ReAl2Si (P42/mnm), temperature: 300, mass of: Re, mass: 72.0 by Boltzmann equation in the hybrid HSE06, with Re's mass set to 72 => mean lattice thermal conductivity at 300 K by the Boltzmann equation in HSE06, with one element's mass changed 15.32 W/(m K), lattice thermal conductivity in its best direction at 300 K by the Boltzmann equation in HSE06, with one element's mass changed 16.13 W/(m K), lattice thermal conductivity in its worst direction at 300 K by the Boltzmann equation in HSE06, with one element's mass changed 13.69 W/(m K), ratio of the best direction's lattice thermal conductivity to the worst's at 300 K by the Boltzmann equation in HSE06, with one element's mass changed 1.18, mean lattice thermal conductivity with one isotope of each element at 300 K by the Boltzmann equation in HSE06, with one element's mass changed 15.43 W/(m K), mean width of the phonons, as a share of their frequency, at 300 K by the Boltzmann equation in HSE06, with one element's mass changed 0.67 %
3R-CuLaO2, temperature: 300, mass of: Cu, mass: 16.0 by Boltzmann equation in the hybrid HSE06, with Cu's mass set to 16 => mean lattice thermal conductivity at 300 K by the Boltzmann equation in HSE06, with one element's mass changed 17.13 W/(m K), lattice thermal conductivity in its best direction at 300 K by the Boltzmann equation in HSE06, with one element's mass changed 23.02 W/(m K), lattice thermal conductivity in its worst direction at 300 K by the Boltzmann equation in HSE06, with one element's mass changed 14.18 W/(m K), ratio of the best direction's lattice thermal conductivity to the worst's at 300 K by the Boltzmann equation in HSE06, with one element's mass changed 1.62, mean lattice thermal conductivity with one isotope of each element at 300 K by the Boltzmann equation in HSE06, with one element's mass changed 17.15 W/(m K), mean width of the phonons, as a share of their frequency, at 300 K by the Boltzmann equation in HSE06, with one element's mass changed 2.40 %
ScCr(BO3)2 (R-3), temperature: 300, mass of: Sc, mass: 96.0 by Boltzmann equation in the hybrid HSE06, with Sc's mass set to 96 (remark: without scattering by spins) => mean lattice thermal conductivity at 300 K by the Boltzmann equation in HSE06, with one element's mass changed 17.46 W/(m K), lattice thermal conductivity in its best direction at 300 K by the Boltzmann equation in HSE06, with one element's mass changed 18.83 W/(m K), lattice thermal conductivity in its worst direction at 300 K by the Boltzmann equation in HSE06, with one element's mass changed 14.72 W/(m K), ratio of the best direction's lattice thermal conductivity to the worst's at 300 K by the Boltzmann equation in HSE06, with one element's mass changed 1.28, mean lattice thermal conductivity with one isotope of each element at 300 K by the Boltzmann equation in HSE06, with one element's mass changed 17.64 W/(m K), lattice thermal conductivity along a at 300 K by the Boltzmann equation in HSE06, with one element's mass changed 18.83 W/(m K)
ZnP2N4 (I-4), temperature: 300, mass of: Zn, mass: 24.3 by Boltzmann equation in the hybrid HSE06, with Zn's mass set to 24.3 => mean lattice thermal conductivity at 300 K by the Boltzmann equation in HSE06, with one element's mass changed 56.59 W/(m K), lattice thermal conductivity in its best direction at 300 K by the Boltzmann equation in HSE06, with one element's mass changed 71.24 W/(m K), lattice thermal conductivity in its worst direction at 300 K by the Boltzmann equation in HSE06, with one element's mass changed 49.26 W/(m K), ratio of the best direction's lattice thermal conductivity to the worst's at 300 K by the Boltzmann equation in HSE06, with one element's mass changed 1.45, mean lattice thermal conductivity with one isotope of each element at 300 K by the Boltzmann equation in HSE06, with one element's mass changed 57.75 W/(m K), mean width of the phonons, as a share of their frequency, at 300 K by the Boltzmann equation in HSE06, with one element's mass changed 0.60 %
Pt2CuCaO6 (Cmmm), temperature: 300, mass of: Ca, mass: 209.0 by Boltzmann equation in the hybrid HSE06, with Ca's mass set to 209 (remark: without scattering by spins) => mean lattice thermal conductivity at 300 K by the Boltzmann equation in HSE06, with one element's mass changed 36.05 W/(m K), lattice thermal conductivity in its best direction at 300 K by the Boltzmann equation in HSE06, with one element's mass changed 55.91 W/(m K), lattice thermal conductivity in its worst direction at 300 K by the Boltzmann equation in HSE06, with one element's mass changed 23.63 W/(m K), ratio of the best direction's lattice thermal conductivity to the worst's at 300 K by the Boltzmann equation in HSE06, with one element's mass changed 2.37, mean lattice thermal conductivity with one isotope of each element at 300 K by the Boltzmann equation in HSE06, with one element's mass changed 37.59 W/(m K), lattice thermal conductivity along a at 300 K by the Boltzmann equation in HSE06, with one element's mass changed 28.59 W/(m K)
rutile tin(IV) oxide, temperature: 300, mass of: O, mass: 4.0 by Boltzmann equation in the hybrid HSE06, with O's mass set to 4 => mean lattice thermal conductivity at 300 K by the Boltzmann equation in HSE06, with one element's mass changed 89.36 W/(m K), lattice thermal conductivity in its best direction at 300 K by the Boltzmann equation in HSE06, with one element's mass changed 111.37 W/(m K), lattice thermal conductivity in its worst direction at 300 K by the Boltzmann equation in HSE06, with one element's mass changed 78.36 W/(m K), ratio of the best direction's lattice thermal conductivity to the worst's at 300 K by the Boltzmann equation in HSE06, with one element's mass changed 1.42, mean lattice thermal conductivity with one isotope of each element at 300 K by the Boltzmann equation in HSE06, with one element's mass changed 104.80 W/(m K), mean width of the phonons, as a share of their frequency, at 300 K by the Boltzmann equation in HSE06, with one element's mass changed 0.42 %
AgMn4O8 (Cm), temperature: 300, mass of: Ag, mass: 45.0 by Boltzmann equation in the hybrid HSE06, with Ag's mass set to 45 (remark: without scattering by spins, k-mesh untested) => mean lattice thermal conductivity at 300 K by the Boltzmann equation in HSE06, with one element's mass changed 13.61 W/(m K), lattice thermal conductivity in its best direction at 300 K by the Boltzmann equation in HSE06, with one element's mass changed 28.99 W/(m K), lattice thermal conductivity in its worst direction at 300 K by the Boltzmann equation in HSE06, with one element's mass changed 4.61 W/(m K), ratio of the best direction's lattice thermal conductivity to the worst's at 300 K by the Boltzmann equation in HSE06, with one element's mass changed 6.29, mean lattice thermal conductivity with one isotope of each element at 300 K by the Boltzmann equation in HSE06, with one element's mass changed 13.67 W/(m K), lattice thermal conductivity along a at 300 K by the Boltzmann equation in HSE06, with one element's mass changed 5.09 W/(m K)
CrFeO3 (R3c), temperature: 300, mass of: Cr, mass: 27.0 by Boltzmann equation in the hybrid HSE06, with Cr's mass set to 27 (remark: without scattering by spins) => mean lattice thermal conductivity at 300 K by the Boltzmann equation in HSE06, with one element's mass changed 19.36 W/(m K), lattice thermal conductivity in its best direction at 300 K by the Boltzmann equation in HSE06, with one element's mass changed 21.00 W/(m K), lattice thermal conductivity in its worst direction at 300 K by the Boltzmann equation in HSE06, with one element's mass changed 18.55 W/(m K), ratio of the best direction's lattice thermal conductivity to the worst's at 300 K by the Boltzmann equation in HSE06, with one element's mass changed 1.13, mean lattice thermal conductivity with one isotope of each element at 300 K by the Boltzmann equation in HSE06, with one element's mass changed 19.44 W/(m K), lattice thermal conductivity along a at 300 K by the Boltzmann equation in HSE06, with one element's mass changed 18.55 W/(m K)
sodium cuprate(III) (C2/m), temperature: 300, mass of: Na, mass: 62.0 by Boltzmann equation in the hybrid HSE06, with Na's mass set to 62 => mean lattice thermal conductivity at 300 K by the Boltzmann equation in HSE06, with one element's mass changed 12.89 W/(m K), lattice thermal conductivity in its best direction at 300 K by the Boltzmann equation in HSE06, with one element's mass changed 28.34 W/(m K), lattice thermal conductivity in its worst direction at 300 K by the Boltzmann equation in HSE06, with one element's mass changed 3.65 W/(m K), ratio of the best direction's lattice thermal conductivity to the worst's at 300 K by the Boltzmann equation in HSE06, with one element's mass changed 7.77, mean lattice thermal conductivity with one isotope of each element at 300 K by the Boltzmann equation in HSE06, with one element's mass changed 13.01 W/(m K), mean width of the phonons, as a share of their frequency, at 300 K by the Boltzmann equation in HSE06, with one element's mass changed 2.58 %
AlCoBeO4 (P4_122), temperature: 300, mass of: Be, mass: 24.3 by Boltzmann equation in the hybrid HSE06, with Be's mass set to 24.3 => mean lattice thermal conductivity at 300 K by the Boltzmann equation in HSE06, with one element's mass changed 36.66 W/(m K), lattice thermal conductivity in its best direction at 300 K by the Boltzmann equation in HSE06, with one element's mass changed 38.50 W/(m K), lattice thermal conductivity in its worst direction at 300 K by the Boltzmann equation in HSE06, with one element's mass changed 35.74 W/(m K), ratio of the best direction's lattice thermal conductivity to the worst's at 300 K by the Boltzmann equation in HSE06, with one element's mass changed 1.08, mean lattice thermal conductivity with one isotope of each element at 300 K by the Boltzmann equation in HSE06, with one element's mass changed 36.80 W/(m K), mean width of the phonons, as a share of their frequency, at 300 K by the Boltzmann equation in HSE06, with one element's mass changed 0.67 %